First-principles data

Calculations on a Cl atom (bonded to B; accepting 2 H bonds from O; one of 3 alike) of intact adsorbed BCl3 on hydroxylated (111) surface of MgO with a bridging OH coverage of 13.1 nm⁻² (adsorbed at a surface density of 1.09 × 10¹⁴ per cm²) with r2SCAN ΔSCF on r2SCAN+rVV10 geometries (remark: not checked against measurements; a bond of the surface opens) yield a chemical shift ΔE_b of the chlorine 2p3/2 binding energy relative to chlorine bonded to boron in BCl3 vapour of -5.18 eV, an initial-state term of ΔE_B(Cl 2p3/2) relative to Cl attached to B in BCl3 gas of -3.93 eV and a Cl 2p3/2 core-level shift minus its initial-state part, relative to Cl bonded to B in gas-phase BCl3 of -1.25 eV.
With r²SCAN, we obtain for a vacant Pd site at the Si-terminated (100) facet of PdSi (structure type MnP) (bulk-truncated surface) (remark: this method missed its lab check on pure metals' adatoms; its lowest form is Si vacancy plus Si on Pd's site; another, rearranged cut of this plane is lower; this ideal face wouldn't be stable in equilibrium) an E_m (∥ [010]) of 1.24 eV, a transition state energy E_TS along [010] with the unreconstructed defect as the energy zero of 0.75 eV, a migration energy barrier transverse to [010] of 1.42 eV, a transition-state energy above the lowest-lying metastable state on the migration path across [010] of 1.06 eV and an energy of the saddle point for diffusion perpendicular to [010] with respect to the unreconstructed defect of 0.94 eV.
Calculations on a surface O atom (bonded to 3 Zr, and to Zr of the adsorbate; 1.0 Å below the adsorbate-free surface's top heavy atom; one of 2 alike) beside the adsorbed product of the step O-H* + O-Zr(NMe2)3* → (O)2Zr(NMe2)2* + HNMe2 (earlier: Zr(NMe2)4 binds at O-H and loses NMe2 as HNMe2) on (-111)-oriented monoclinic ZrO2 after surface hydroxylation (4.5 × 10¹⁴ OH/cm² in bridging sites) (adsorbed at a surface density of 0.75 × 10¹⁴ per cm²) with r2SCAN+rVV10 (remark: the product may have lower forms) yield a smallest bonded O–Zr distance of 2.13 Å, an O-Zr bond length (max) of 2.34 Å and an O(surface)-Zr(adsorbate) bond distance of 2.49 Å.
Calculations on the Ru-doped Σ3 (110) twist grain boundary of bcc Mo (solute coverage 1.19 atoms/nm²) with r²SCAN (remark: this method missed its lab check) yield a segregation energy at the most stable site, relative to the most stable site in bulk Mo (negative = bound) of -0.42 eV.
With r²SCAN, we obtain for a Zn atom (bonded to 4 O; 3.89 Å from the defect) at an O vacancy (charge 0; the missing O was bonded to 1 In, 1 Ga and 1 Zn; nearest metals Ga at 1.6 Å, Zn at 1.8 Å, In at 2.5 Å, Zn at 3.2 Å and Ga at 3.3 Å) in amorphous indium gallium zinc oxide with an atomic ratio of In:Ga:Zn = 1:2:1 (remark: such values missed their lab check; a learned potential made the glass) a C_Q(⁶⁷Zn) of 24.0 MHz and a η (EFG) of 0.22.
With harmonic transition-state theory on RPBE//rev-vdW-DF2, we obtain for N–H scission of adsorbed N,N'-dimethylacetamidine to adsorbed N,N'-dimethylacetamidinate and adsorbed H on Al/Ru-terminated RuAl(110) (HMe-amd: N,N'-dimethylacetamidine, Me-amd: N,N'-dimethylacetamidinate) a log10 k_f(200 °C) in s⁻¹ of 9.5, a log10 k_f(300 °C) in s⁻¹ of 10.4, a log10 k_f(400 °C) in s⁻¹ of 11.0, a log₁₀(k_−1/s⁻¹), reverse step, per site with θ = 1 for each reacting adsorbate, T = 300 °C of 2.6 and a log10 γ at 300 °C, γ = reaction probability per gas-surface collision of -6.4.
Calculations on Rh on Ge's site in rutile GeO2 in P42/mnm with G₀W₀@r2SCAN + r2SCAN relaxation energies (remark: less sure for a partly filled d or f shell; the host's gap may be too narrow; not converged with the cell's size; not checked against measurements) yield a (0/−) thermodynamic transition level above the valence band edge of 2.45 eV.
With PBEsol ΔSCF on HSE06 geometries, we obtain for an N atom (bonded to 4 Si at 1.75 to 1.99 Å; 2.8 Å from the defect's centre; 4.2 Å into the amorphous Si3N4 from the interface at the N face (000-1) of Al0.25Ga0.75N) at interstitial H (charge +1; 4.7 Å into the amorphous Si3N4 from the interface at the N face (000-1) of Al0.25Ga0.75N) in a stack of Si3N4 on the polar faces of Al0.25Ga0.75N (remark: atoms' shifts narrowly missed their lab check; one small model of the interface; includes this model's interface dipole) a N 1s binding energy minus its average over interior sites of the Al0.25Ga0.75N without the defect of 1.80 eV, a nitrogen 1s chemical shift excluding final-state screening, referred to the average photoemission line inside the Al0.25Ga0.75N without the defect of 1.18 eV and a N 1s CLS, final-state term (zero at the mean line inside defect-free Al0.25Ga0.75N) of 0.62 eV.
With G0W0@ωB97X-D3(BJ)//ωB97X-D3(BJ), we obtain for gaseous InCl2(NHtBu) (name: (tert-butylamido)dichloroindium) (remark: not checked against measurements) a binding energy of occupied level 8 counted down from the HOMO, degenerate levels counted once of 13.5 eV, a binding energy of occupied level 9 counted down from the HOMO, degenerate levels counted once of 13.5 eV, a binding energy of occupied level 10 counted down from the HOMO, degenerate levels counted once of 14.2 eV, a binding energy of occupied level 11 counted down from the HOMO, degenerate levels counted once of 14.9 eV, a binding energy of occupied level 12 counted down from the HOMO, degenerate levels counted once of 15.7 eV and a binding energy of occupied level 13 counted down from the HOMO, degenerate levels counted once of 16.4 eV.
Calculations on W_Mo in cubic Al1 Mo3 in Pm-3n (Δμ_i ≤ 0 and vacancy E_f ≥ 0 as the only bounds on the rich limits, no limits from other compounds) with RPBE on r2SCAN geometries (remark: not checked against measurements) yield a dissolution energy of W from bulk W (Mo-rich) of 0.22 eV and a dissolution energy of W from bulk W (Al-rich) of -0.09 eV.
Calculations on C_Si at the C core of the basal 90° Shockley partial in hexagonal silicon carbide in P63mc (4H polytype, Burgers vector 1/3⟨1-100⟩, line along ⟨11-20⟩, glide plane (0001), core structure: glide set, with the double-period reconstruction, one defect per 12.3 Å of line) with HSE06 on r2SCAN geometries (remark: not checked against measurements) yield an equilibrium charge state q at the dislocation core for E_F = E_VBM + E_g/2 of 0.00 e and a most stable charge state in the bulk with the Fermi level at mid-gap of 0.00 e.
With HISS, we obtain for Cl on As's site in zinc-blende GaAs in F-43m (net spin 0 μB at charge +2 and 1 μB at charge +1) (remark: one charge is never the lowest (negative U); such values missed their lab check) an E_em for electron capture at q = +2 (vertical, if radiative) of 0.06 eV, a vertical defect-to-conduction-band transition energy, initial charge +1 of 0.82 eV, a photon energy of vertical emission on hole capture at charge +1, if radiative of 0.90 eV and a vertical excitation energy from the VBM to the defect level, initial charge state +2 of 1.66 eV.
Calculations on interstitial Na atom at the Cd-core interstitial Frank partial in cubic cadmium telluride in F-43m (partial with b = 1/3⟨111⟩ bounding a (111) stacking fault, ξ ∥ ⟨110⟩, lowest-energy core of those found, 1 defect per 18.5 Å of line length) with HSE06 on r2SCAN geometries (remark: not checked against measurements) yield a most stable charge state at the dislocation core with the Fermi level 65% of the way up the gap of 1 e and a most stable charge state in the bulk with the Fermi level 65% of the way up the gap of 1 e.
With HSE, we obtain for a near-interface V_In in a pseudomorphic In0.5Ga0.5As/InP(001) heterostructure (In0.5Ga0.5As side of interface 1, depth 5.1 Å, 4 As first neighbours) (remark: one site in one model; one charge is only metastable; the defect moves or rebonds away from this site; not converged with the cell's size; this method missed its lab check) a vertical charge transition level above the In0.5Ga0.5As VBM (charge +1 → 0) of 1.08 eV, an E_relax after vertical transition (+1 → 0) of 0.27 eV, a vertical charge transition level above the In0.5Ga0.5As VBM (charge 0 → +1) of 0.32 eV, an E_relax after vertical transition (0 → +1) of 0.49 eV and a ΔQ between the relaxed geometries of charge states +1 and 0 of 8.1 amu^½ Å.
Calculations on W on Ga's site with added H near the interface of amorphous Al2O3 on β-Ga2O3(-201) (interface 1, 7.0 Å deep in β-Ga2O3) with r²SCAN (remark: one site in one model; the passivant doesn't stay bonded at the defect; not checked against measurements) yield a passivation reaction energy (negative if exothermic) exchanging atoms with H2 molecules (Fermi level at mid-gap of β-Ga2O3) of 0.18 eV.
Calculations on Ni_La in hexagonal lanthana (total magnetic moment 5 μB for q = +2 and 4 μB for q = +1) with r²SCAN (remark: the same atoms are lower as another defect; the spin is unsure; from an extrapolated curve; such values missed their lab check) yield a Franck–Condon shift d_FC in charge state +2, from the geometry of charge state +1 of 0.44 eV and a Huang–Rhys factor in charge state +2, starting from the geometry of charge state +1 of 12.
Calculations on an In atom (bonded to 6 O at 2.03 to 2.47 Å) in amorphous indium gallium zinc oxide with an atomic ratio of In:Ga:Zn = 5:1:3 (non-defective cell, melt-quench realization 6) with LAK on r2SCAN geometries (remark: such values missed their lab check, which had only other elements; a learned potential made the glass) yield a ¹¹⁵In NQCC (C_Q) of -269 MHz.
With optB86b-vdW on r2SCAN geometries, we obtain for vanadium interstitial migration in tetragonal tungsten disilicide in I4/mmm (remark: not checked against measurements) an in-plane migration barrier, (001) plane of 0.92 eV and an E_m (3D) of 1.92 eV.
With PBEsol ΔSCF on r2SCAN+rVV10 geometries, we obtain for a surface Si atom (bonded to 4 N; 0.6 Å below the adsorbate-free surface's top heavy atom; one of 3 alike) beside intact adsorbed EtOH on beta-Si3N4 (10-10) (clean surface) (adsorbed at a surface density of 0.76 × 10¹⁴ per cm²) (remark: its lab check passed, but had no case like this; a bond of the surface opens) a BE(Si 2p3/2) relative to E_vac of the surface prior to adsorption (single-line experimental calibration) of 108.13 eV and a ΔBE(Si 2p3/2) vs. the substrate peak of 0.86 eV.
With r2SCAN+rVV10 with HSE06 band edges, we obtain for Mn on Al's site in In3AlAs4 in P-43m (an ordered alloy) (remark: this method missed its lab check) a most positive thermodynamically stable charge state of 0.00 e and a lower end of the stable charge-state range of -1 e.
Calculations on tetragonal (P42/nmc) ZrO2 with Ba on 3.12% of the cation sites and W on 3.12% of the cation sites (stress-free, one quasi-random Zr30BaWO64 cell) with r2SCAN+rVV10 yield an effective coordination of Ba atoms of 7.9, a mean bond distance of Ba to its bonded neighbours of 2.529 Å, an effective coordination of Zr atoms of 6.4, a mean bond distance of Zr to its bonded neighbours of 2.146 Å, an effective coordination of W atoms of 4.4 and a mean bond distance of W to its bonded neighbours of 1.842 Å.
With ωB97M-V/SMD//B3LYP-D4 with no outer waters, we obtain for the aqueous [Ir(C3H4N2)(H2O)5]³⁺ ion (octahedral, singlet, ligand bound by 1 ring N, protonated at ring N; ligand, in any protonation state: imidazole) a Wiberg bond index (WBI) for Ir–N(ligand ring) of 0.55, a smallest Wiberg bond order among the Ir–OH2 bonds of 0.30 and a max Wiberg BO for Ir–aqua bonds of 0.39.
Calculations on Al on Hf's site next to N on O's site in HfO2 in Pca21 (charge -1, spin 1/2, on the O site with 3 Hf at a mean 2.10 Å, about C1 symmetry, nucleus: O with 1 Al at 1.99 Å and 2 Hf at 2.01 to 2.12 Å, 2.63 Å from the atom with the most spin) with HSE (remark: the electron may be partly the host's own) yield an a_iso(¹⁷O) of -7.09 MHz, a ¹⁷O anisotropic HFCC A_aniso (A∥ = A_iso + 2A_aniso) of -3.98 MHz, a N↑ − N↓ in the atom's Voronoi cell of 0.021 electrons, a N_s↑ − N_s↓ in the atom's PAW sphere of 0.001 electrons and a p-orbital spin population in the atom's PAW sphere of 0.018 electrons.
Calculations on an In atom (bonded to 4 O; to 5 O without the defect; 2.29 Å from the defect) at an O vacancy (charge 0; the missing O was bonded to 2 In and 1 Ga; nearest metals In at 1.4 Å, In at 2.3 Å, Ga at 2.4 Å, In at 3.1 Å and Zn at 3.2 Å) in InGaZnO4 (amorphous, quench rate = 3 K/ps) with r²SCAN (remark: not checked against measurements; a learned potential made the glass; with the core hole its sign may differ) yield an initial-state indium 1s core-electron binding energy minus its mean value in the film without defects of 0.54 eV and a defect-induced initial-state shift in the In 1s binding energy of the same atom of 0.33 eV.